Formula, Symmetry, System, Functional, Remark, Result, lab value
Sr2PbTiO6, I4/m, -, PW91, doubtful, hole conductivity effective mass (directional harmonic mean) 2.285 m_0, -
GaAlWO6, P-421m, -, GGA-PBE, -, hole conductivity effective mass (directional harmonic mean) 1.743 m_0; Voigt–Reuss–Hill shear modulus 112.0 GPa; Hill-averaged Young's modulus 284.2 GPa; elastic modulus C11 280.9 GPa; elastic modulus C12 167.6 GPa, -
MgPbZnS3, P3m1, -, GGA-PBEsol, -, hole conductivity effective mass (directional harmonic mean) 0.381 m_0, -
Na2CO3, C2/m, "+3% uniaxial strain along [001], other dimensions held", mBJ, doubtful, hole conductivity effective mass (directional harmonic mean) 4.029 m_0, -
B8N7As, Fmm2, -, vdW-DF-cx, -, hole conductivity effective mass (directional harmonic mean) 0.849 m_0, -
Pb2OF2, C2/m, lattice parameters set to Sn2OF2 values, r²SCAN, doubtful, hole conductivity effective mass (directional harmonic mean) 1.017 m_0, -
ordered AlP0.5As0.5, R3m, -, mBJ, -, hole conductivity effective mass (directional harmonic mean) 0.344 m_0, -
Cd5Pb3Te8, Cm, lattice parameters set to Cd5Hg3Te8 values, PBE+D3(BJ), -, hole conductivity effective mass (directional harmonic mean) 0.470 m_0, -
ferroelectric lithium metaniobate, -, -, GGA-PBEsol, -, hole conductivity effective mass (directional harmonic mean) 1.878 m_0, -
Ba3SrNb2O9, P63/mmc, -, GGA-PBE, -, hole conductivity effective mass (directional harmonic mean) 2.364 m_0, -
TeMoO6, P4/mbm, -, r²SCAN, doubtful, hole conductivity effective mass (directional harmonic mean) 1.647 m_0, -
LaYHf2O7, Imma, -, r²SCAN, doubtful, hole conductivity effective mass (directional harmonic mean) 0.783 m_0, -
Sc2GaIn3N6, Cm, -3% isotropic strain within the (100) plane, GGA-PBE, doubtful, hole conductivity effective mass (directional harmonic mean) 0.482 m_0, -
ScSbTe3, P3m1, -, r2SCAN+D3(BJ), -, hole conductivity effective mass (directional harmonic mean) 0.742 m_0, -
NaCl-type barium monosulfide, -, +1.5% isotropic strain within the (001) plane, WC, -, hole conductivity effective mass (directional harmonic mean) 0.538 m_0; strain-induced change in total energy 5.226 meV per atom; direction-averaged in-plane stress σ_ip (positive for tension) 1.648 GPa, -
CdS, P63mc, -, GGA-PBE, -, hole conductivity effective mass (directional harmonic mean) 0.318 m_0, "CdS (wurtzite, zincblende): hole mass = 0.8 m_e (300 K)"